Computed values

| formula | symmetry | method | bulk elastic modulus [GPa] |
|---|---|---|---|
| Co10NbTi | No. 12 | GGA-PBEsol | 229 |